Simulation summary

(101) surface of α-cristobalite SiO2 with a single-silanol density of 4.9 nm⁻², Bi atom (in C6H18BiClSbSi2; bonded to Cl and Sb, and to O of the surface) of the adsorbed product of the step O-BiCl2* + Sb(SiMe3)3 → O-BiCl(Sb(SiMe3)2)* + SiMe3Cl (earlier: BiCl3 binds at O-H and loses Cl as HCl), adsorbed at an areal density of 0.61/nm²
functional: HSE06 ΔSCF on r²SCAN+rVV10 geometries
remark: not checked against measurements; the product may have lower forms; less sure, as electrons probably drifted into a level that the hole pulls down
XPS chemical shift of Bi 4f7/2 vs. Bi bonded to 3 Cl in BiCl3(g): -2.20 eV